1. CSe<sub>2</sub> (space group Pbcn): G0W0+BSE E<sub>b</sub> (lowest direct exciton) 1.961 eV, refractive index at λ = 589 nm from the Bethe–Salpeter equation 1.956